First-principles data

Compound  Space group  System  Method  Remark  Result
Ag$_{8}$Pb  I4/mmm, No. 139  -  r2SCAN  doubtful: the k-mesh, or the interpolation on it, may be too coarse  density of electronic states g(E) within roughly 0.2 eV on either side of the Fermi level 0.217 states/eV per atom
PbS  Pm-3m  at 6 GPa  HSE06  doubtful  density of electronic states g(E) within roughly 0.2 eV on either side of the Fermi level 0.204 states/eV per atom
La$_{3}$Mg$_{2}$Sn  Cmmm, No. 65  -  r2SCAN  -  density of electronic states g(E) within roughly 0.2 eV on either side of the Fermi level 0.912 states/eV per atom
Mn2FePtPd2  P4mm  -  WC  not the ground state  density of electronic states g(E) within roughly 0.2 eV on either side of the Fermi level 0.621 states/eV per atom; spin polarisation near the Fermi level -52.67 %; largest local magnetic moment (spin contribution) 3.768 μB
Ag$_{5}$Mg$_{4}$Zr  P4/mmm, No. 123  -  vdW-DF3-opt1  -  density of electronic states g(E) within roughly 0.2 eV on either side of the Fermi level 0.485 states/eV per atom
Al$_{2}$CoFeIr$_{2}$Ti$_{2}$  P$\bar{4}$m2, No. 115  -  AM05  -  density of electronic states g(E) within roughly 0.2 eV on either side of the Fermi level 0.373 states/eV per atom; spin polarisation near the Fermi level 3.47 %; largest local magnetic moment (spin contribution) 0.897 μB
CdPbSe$_{2}$  P4/mmm, No. 123  lattice parameters set to PbHgSe$_{2}$ values  PBEsol  -  density of electronic states g(E) within roughly 0.2 eV on either side of the Fermi level 0.347 states/eV per atom
Cu$_{2}$Se$_{3}$  Cmcm, No. 63  -  HSE06  -  density of electronic states g(E) within roughly 0.2 eV on either side of the Fermi level 0.359 states/eV per atom
Al$_{5}$Pt  P$\bar{3}$m1, No. 164  -  PBEsol  -  density of electronic states g(E) within roughly 0.2 eV on either side of the Fermi level 0.391 states/eV per atom
CoPt7  I4/mmm  +0.8% biaxial strain in the (001) plane  PBEsol  -  density of electronic states g(E) within roughly 0.2 eV on either side of the Fermi level 1.393 states/eV per atom; spin polarisation near the Fermi level -23.60 %; largest local magnetic moment (spin contribution) 2.031 μB; strain energy per atom 1.855 meV per atom; average in-plane normal stress (+ tensile, − compressive) 2.615 GPa
Pb2VO4  I4/mmm  -  optB86b-vdW  -  density of electronic states g(E) within roughly 0.2 eV on either side of the Fermi level 0.323 states/eV per atom; spin polarisation near the Fermi level 86.57 %; largest local magnetic moment (spin contribution) 0.923 μB
InPbSb  P63mc  +1.5% biaxial strain in the (0001) plane  r2SCAN+rVV10  doubtful  density of electronic states g(E) within roughly 0.2 eV on either side of the Fermi level 0.363 states/eV per atom
As$_{2}$GeTi$_{4}$Zr$_{2}$  Amm2, No. 38  +1% (001) biaxial strain  r2SCAN  doubtful: the average over energy may be far from the value at the Fermi level itself, and can even change the other way  density of electronic states g(E) within roughly 0.2 eV on either side of the Fermi level 0.411 states/eV per atom
Au$_{2}$GaMg$_{2}$  Immm, No. 71  +2% (010) biaxial strain  mBEEF  -  density of electronic states g(E) within roughly 0.2 eV on either side of the Fermi level 0.292 states/eV per atom; strain energy per atom 6.281 meV per atom; average in-plane normal stress (+ tensile, − compressive) 2.974 GPa
LaIrCu  Imma  -  HISS+SOC  -  density of electronic states g(E) within roughly 0.2 eV on either side of the Fermi level 0.276 states/eV per atom
FeGeO2  P4/nmm  on the lattice of SnGeO2  rev-vdW-DF2  -  density of electronic states g(E) within roughly 0.2 eV on either side of the Fermi level 0.518 states/eV per atom; spin polarisation near the Fermi level -54.21 %; largest local magnetic moment (spin contribution) 2.816 μB